Computed values

| Compound | System | Functional | Remark | Result |
|---|---|---|---|---|
| transfer of one iodine atom from SiH2I2* to the surface, leaving SiH2I*, on Co/Si-terminated CoSi(100) with Si preadsorbed at an areal density of 13.7 nm⁻² | 1.17 nm² cell | harmonic transition-state theory on optB88-vdW//rev-vdW-DF2 | the same calculation in rev-vdW-DF2 missed its lab check on clean surfaces' barriers | log10 of the forward rate constant in s⁻¹ (200 °C) 8.6; log10 of the forward rate constant in s⁻¹ (300 °C) 9.2; log10 of the forward rate constant in s⁻¹ (400 °C) 9.6; log10 of the backward rate constant in s⁻¹ (300 °C, per site at unit coverages) -1.7; log10 of the reaction probability per collision from the gas (300 °C) -1.7 |
| reaction Ru(C2H5)Cp(CO)2* + O* → Ru(C2H5)(CO)2* + cyclo[CH(O)CHCHCHCH]* on Ru(10-15) precovered with 5.9 O per nm² | 1.69 nm² cell | harmonic transition-state theory on rev-vdW-DF2 | this method missed its lab check on clean surfaces' barriers; the layer rearranges into a higher form than its reference, and a lower one may exist; the barrier may be far too high, as the path may not begin at the reactant's lowest pose; the search may have missed a lower arrangement of the layer; a lower path, on which other bonds change too, may exist; the barrier may be too low, as DFT didn't follow the whole path; a lower path may have been missed; DFT didn't follow the whole path; may be too fast, as any rise to the separated fragments isn't counted | log10 of the forward rate constant in s⁻¹ (200 °C, per site at unit coverages) -12.1; log10 of the forward rate constant in s⁻¹ (300 °C, per site at unit coverages) -7.7; log10 of the forward rate constant in s⁻¹ (400 °C, per site at unit coverages) -4.6 |
| decomposition of Ti(C6H6)2* to Ti(C6H6)* + C6H6* on C54-structured TiSi2(111) with Si termination and a precoverage of 13.2 H/nm² | 1.82 nm² cell | harmonic transition-state theory on optB88-vdW//rev-vdW-DF2 | the same calculation in rev-vdW-DF2 missed its lab check on clean surfaces' barriers; the surface itself rearranges; the layer rearranges into a lower form than its reference; the layer has a lower arrangement that the search missed; counts from the reactant's rearranged layer; the search may have missed a lower arrangement of the layer; may include a further rebuilding of the surface; DFT didn't follow the whole path; the saddle is mainly another motion than the bond's breaking; may be too fast, as any rise to the separated fragments isn't counted | log10 of the forward rate constant in s⁻¹ (200 °C) 4.6; log10 of the forward rate constant in s⁻¹ (300 °C) 5.8; log10 of the forward rate constant in s⁻¹ (400 °C) 6.7 |
| the reaction cyclo[CH2CH2CHCHCH2CHCHCH]* → cyclo[CH2CHCHCH2CHCHCHCH]* + H* on Rh(100) | - | harmonic transition-state theory on r²SCAN+rVV10//rev-vdW-DF2 | the same calculation in rev-vdW-DF2 missed its lab check on barriers | log10 of the forward rate constant in s⁻¹ (200 °C) 11.3; log10 of the forward rate constant in s⁻¹ (300 °C) 11.5; log10 of the forward rate constant in s⁻¹ (400 °C) 11.7; log10 of the backward rate constant in s⁻¹ (300 °C, per site at unit coverages) 3.9 |
| reaction Ti(CH3)Cl3* + SiCl3* → Ti(CH3)Cl2* + SiCl4* on the Si/Ti-terminated Ti5Si3(0001) surface | - | harmonic transition-state theory on rev-vdW-DF2 | this method missed its lab check on barriers; the program warned about an electronic state; the path may rise further; only an estimate, as no saddle converged | log10 of the forward rate constant in s⁻¹ (200 °C, per site at unit coverages) -23.8; log10 of the forward rate constant in s⁻¹ (300 °C, per site at unit coverages) -17.0; log10 of the forward rate constant in s⁻¹ (400 °C, per site at unit coverages) -12.2; log10 of the backward rate constant in s⁻¹ (300 °C, per site at unit coverages) -13.3 |
| reaction Al(N(CH3)2)(iPr-amd)* → Al(iPr-amd)* + N(CH3)2* on Al/Cu-terminated θ-CuAl2(101) | iPr-amd: N,N'-diisopropylacetamidinate | harmonic transition-state theory on RPBE//rev-vdW-DF2 | - | log10 of the forward rate constant in s⁻¹ (200 °C) 7.8; log10 of the forward rate constant in s⁻¹ (300 °C) 8.9; log10 of the forward rate constant in s⁻¹ (400 °C) 9.6; log10 of the backward rate constant in s⁻¹ (300 °C, per site at unit coverages) 9.8 |
| SiH3Cl(a) → SiH2Cl(a) + H(a) on Si-terminated t-MoSi2(112) predosed to a coverage of 6.5 Br atoms/nm² | 1.24 nm² cell | harmonic transition-state theory on optB88-vdW//rev-vdW-DF2 | the same calculation in rev-vdW-DF2 missed its lab check on clean surfaces' barriers; the surface itself rearranges; the layer has a lower arrangement that the search missed; the barrier may be too high, as the path starts above the reactants' lowest state; the layer rearranges into a higher form than its reference, and a lower one may exist | log10 of the forward rate constant in s⁻¹ (200 °C) 0.2; log10 of the forward rate constant in s⁻¹ (300 °C) 2.2; log10 of the forward rate constant in s⁻¹ (400 °C) 3.6 |
| on-surface decomposition of Mo(N(CH3)2)4* to Mo(N(CH3)2)3* and N(CH3)2* on Mo(321) with an O coverage of 10.8 per nm² | 1.67 nm² cell | harmonic transition-state theory on RPBE//rev-vdW-DF2 | the layer rearranges into a higher form than its reference, and a lower one may exist; the barrier may be far too high, as the path may not begin at the reactant's lowest pose; may be too fast, as any rise to the separated fragments isn't counted | log10 of the forward rate constant in s⁻¹ (200 °C) 4.9; log10 of the forward rate constant in s⁻¹ (300 °C) 6.3; log10 of the forward rate constant in s⁻¹ (400 °C) 7.3 |
| reaction SiH3N(CH3)2* → SiH2N(CH3)2* + H* on Ru/Si-terminated CsCl-type RuSi(110) precovered with 7.2 Cl per nm² | 0.97 nm² cell | harmonic transition-state theory on RPBE//rev-vdW-DF2 | the surface itself rearranges; the layer rearranges into a higher form than its reference, and a lower one may exist; the barrier may be too high, as the path starts above the reactants' lowest state; may be too fast, as any rise to the separated fragments isn't counted; the reactant is unbound in this method, so this means little | log10 of the forward rate constant in s⁻¹ (200 °C) 7.7; log10 of the forward rate constant in s⁻¹ (300 °C) 8.7; log10 of the forward rate constant in s⁻¹ (400 °C) 9.4 |
| Rh(CH2CHCH2)(CO)2* → Rh(CH2CHCH2)(CO)* + CO* on CH3-precovered (5.9 nm⁻²) Al/Rh-terminated RhAl(110) | 1.01 nm² cell | harmonic transition-state theory on optB88-vdW//rev-vdW-DF2 | the same calculation in rev-vdW-DF2 missed its lab check on clean surfaces' barriers; the saddle has no imaginary mode on a rigid slab; may be too fast, as any rise to the separated fragments isn't counted | log10 of the forward rate constant in s⁻¹ (200 °C) 9.0; log10 of the forward rate constant in s⁻¹ (300 °C) 9.6; log10 of the forward rate constant in s⁻¹ (400 °C) 10.1; log10 of the reaction probability per collision from the gas (300 °C, if the layer doesn't block it) 0.0 |
| the reaction cyclo[CCCH2CH2CH(O)CCH2CH]* + O* → cyclo[CCCH2CH2CH(O)CCHCH]* + OH* on Ir(100) | - | harmonic transition-state theory on r²SCAN+rVV10//rev-vdW-DF2 | the same calculation in rev-vdW-DF2 missed its lab check on barriers | log10 of the forward rate constant in s⁻¹ (200 °C, per site at unit coverages) 2.6; log10 of the forward rate constant in s⁻¹ (300 °C, per site at unit coverages) 4.5; log10 of the forward rate constant in s⁻¹ (400 °C, per site at unit coverages) 5.7; log10 of the backward rate constant in s⁻¹ (300 °C, per site at unit coverages) 1.8 |
| surface reaction Al(C2H5)3(ad) → Al(C2H5)2(ad) + C2H5(ad) on Al-terminated Al3Ti(110) after deposition of 17.1 Al atoms/nm² | 1.4 nm² cell | harmonic transition-state theory on rev-vdW-DF2 | this method missed its lab check on clean surfaces' barriers; the surface itself rearranges; may be too fast, as any rise to the separated fragments isn't counted | log10 of the forward rate constant in s⁻¹ (200 °C) 10.8; log10 of the forward rate constant in s⁻¹ (300 °C) 11.1; log10 of the forward rate constant in s⁻¹ (400 °C) 11.4; log10 of the reaction probability per collision from the gas (300 °C) 0.0 |
| the reaction Si3H8* → SiH3SiHSiH3* + H* on Si-terminated tetragonal WSi2(112) precovered with 6.4 Br per nm² | 1.24 nm² cell | harmonic transition-state theory on r²SCAN+rVV10//rev-vdW-DF2 | the same calculation in rev-vdW-DF2 missed its lab check on clean surfaces' barriers; the surface itself rearranges; the layer has a lower arrangement that the search missed; the layer rearranges into a higher form than its reference, and a lower one may exist | log10 of the forward rate constant in s⁻¹ (200 °C) 1.2; log10 of the forward rate constant in s⁻¹ (300 °C) 2.9; log10 of the forward rate constant in s⁻¹ (400 °C) 4.1 |
| MoO2Br2* ⟶ MoO2Br* + Br* on a 7.4 nm⁻² Br-precovered, Si-terminated Mo3Si(110) surface | 1.35 nm² cell | harmonic transition-state theory on r²SCAN+rVV10//rev-vdW-DF2 | the same calculation in rev-vdW-DF2 missed its lab check on clean surfaces' barriers; only an estimate, as no saddle converged; may be too fast, as any rise to the separated fragments isn't counted | log10 of the forward rate constant in s⁻¹ (200 °C) -4.4; log10 of the forward rate constant in s⁻¹ (300 °C) -1.9; log10 of the forward rate constant in s⁻¹ (400 °C) -0.1; log10 of the reaction probability per collision from the gas (300 °C, if the layer doesn't block it) -15.4 |
| reaction SiH3N(CH3)2* → SiH2N(CH3)2* + H* on Si-terminated TaSi2(10-12) precovered with 7.9 CH3O per nm² | 1.53 nm² cell | harmonic transition-state theory on r²SCAN+rVV10//rev-vdW-DF2 | the same calculation in rev-vdW-DF2 missed its lab check on clean surfaces' barriers; the surface itself rearranges; the layer rearranges into a lower form than its reference; an adsorbed state may be short-lived; it may split as it lands; the layer has a lower arrangement that the search missed; counts from the reactant's rearranged layer; the top may be too high, as its layer is in a higher form than the reactant's; the search may have missed a lower arrangement of the layer; may include a further rebuilding of the surface; may be too fast, as any rise to the separated fragments isn't counted | log10 of the forward rate constant in s⁻¹ (200 °C) 1.9; log10 of the forward rate constant in s⁻¹ (300 °C) 3.2; log10 of the forward rate constant in s⁻¹ (400 °C) 4.1 |
| SiH2I2* → SiH2I* + I* on Ni/Si-terminated NiSi(111) with 8.6 preadsorbed CO per nm² | 1.16 nm² cell | harmonic transition-state theory on RPBE//rev-vdW-DF2 | the surface itself rearranges; it may split as it lands; the layer rearranges into a higher form than its reference, and a lower one may exist; the reactant is unbound in this method, so this means little | log10 of the forward rate constant in s⁻¹ (200 °C) -16.2; log10 of the forward rate constant in s⁻¹ (300 °C) -11.2; log10 of the forward rate constant in s⁻¹ (400 °C) -7.7 |
| splitting of CH2CH* into CH2* and CH* on the NiAl(100) surface with aluminum as the outermost layer | - | harmonic transition-state theory on rev-vdW-DF2 | this method missed its lab check on barriers; only an estimate, as no saddle converged | log10 of the forward rate constant in s⁻¹ (200 °C) -1.6; log10 of the forward rate constant in s⁻¹ (300 °C) 1.0; log10 of the forward rate constant in s⁻¹ (400 °C) 2.8; log10 of the backward rate constant in s⁻¹ (300 °C, per site at unit coverages) -3.6 |
| dissociation of adsorbed MoOI into MoI* and O* on Si-terminated Mo5Si3(110) | - | harmonic transition-state theory on RPBE//rev-vdW-DF2 | - | log10 of the forward rate constant in s⁻¹ (200 °C) 8.3; log10 of the forward rate constant in s⁻¹ (300 °C) 9.0; log10 of the forward rate constant in s⁻¹ (400 °C) 9.6; log10 of the backward rate constant in s⁻¹ (300 °C, per site at unit coverages) 8.5 |
| bond scission in C2H5* yielding CH3CH* + H* on Si-terminated HfSi(210) (axes chosen so that b < c < a) | - | harmonic transition-state theory on RPBE//rev-vdW-DF2 | - | log10 of the forward rate constant in s⁻¹ (200 °C) 3.8; log10 of the forward rate constant in s⁻¹ (300 °C) 5.3; log10 of the forward rate constant in s⁻¹ (400 °C) 6.4; log10 of the backward rate constant in s⁻¹ (300 °C, per site at unit coverages) 4.3 |
| the reaction WF6* + Si(CH3)3* → WF5* + SiF(CH3)3* on W(110) | - | harmonic transition-state theory on optB88-vdW//rev-vdW-DF2 | the same calculation in rev-vdW-DF2 missed its lab check on barriers; an adsorbed state has a lower form, perhaps behind a barrier; the path may rise further; a lower path, on which other bonds change too, may exist; only an estimate, as no saddle converged; further bonds break past the saddle | log10 of the forward rate constant in s⁻¹ (200 °C, per site at unit coverages) 6.9; log10 of the forward rate constant in s⁻¹ (300 °C, per site at unit coverages) 8.0; log10 of the forward rate constant in s⁻¹ (400 °C, per site at unit coverages) 8.7 |
| CH3CH(CH3)NCC* dissociation into CH3CH(CH3)N* and C2* on the Co/Si-terminated CoSi2(110) surface | - | harmonic transition-state theory on optB88-vdW//rev-vdW-DF2 | the same calculation in rev-vdW-DF2 missed its lab check on barriers | log10 of the forward rate constant in s⁻¹ (200 °C) 7.3; log10 of the forward rate constant in s⁻¹ (300 °C) 8.4; log10 of the forward rate constant in s⁻¹ (400 °C) 9.2; log10 of the backward rate constant in s⁻¹ (300 °C, per site at unit coverages) 3.7 |
| reaction Ni(CH2CHCH2)2* → Ni(CH2CHCH2)(CH2CHCH)* + H* on Si-terminated NiSi2(111) precovered with 5.2 CH2CHCH2 per nm² | 1.15 nm² cell | harmonic transition-state theory on rev-vdW-DF2 | this method missed its lab check on clean surfaces' barriers; the surface itself rearranges; it may split as it lands; the layer has a lower arrangement that the search missed; the layer rearranges into a higher form than its reference, and a lower one may exist; the search may have missed a lower arrangement of the layer; may be too fast, as any rise to the separated fragments isn't counted | log10 of the forward rate constant in s⁻¹ (200 °C) -7.8; log10 of the forward rate constant in s⁻¹ (300 °C) -4.7; log10 of the forward rate constant in s⁻¹ (400 °C) -2.5 |
| dissociation of adsorbed PH2 into PH* and H* on Al-terminated Ni2Al3(10-11) | - | harmonic transition-state theory on rev-vdW-DF2 | this method missed its lab check on barriers | log10 of the forward rate constant in s⁻¹ (200 °C) 5.4; log10 of the forward rate constant in s⁻¹ (300 °C) 6.8; log10 of the forward rate constant in s⁻¹ (400 °C) 7.8; log10 of the backward rate constant in s⁻¹ (300 °C, per site at unit coverages) 2.4 |
| the reaction RuH* + H* → Ru* + H2* on Al/Ru-terminated RuAl(110) | - | harmonic transition-state theory on r²SCAN+rVV10//rev-vdW-DF2 | the same calculation in rev-vdW-DF2 missed its lab check on barriers; the path's real top is probably higher; only an estimate, as no saddle converged; the slab's lower magnetic state isn't used | log10 of the forward rate constant in s⁻¹ (200 °C, per site at unit coverages) 1.3; log10 of the forward rate constant in s⁻¹ (300 °C, per site at unit coverages) 3.4; log10 of the forward rate constant in s⁻¹ (400 °C, per site at unit coverages) 4.8; log10 of the backward rate constant in s⁻¹ (300 °C, per site at unit coverages) 5.5 |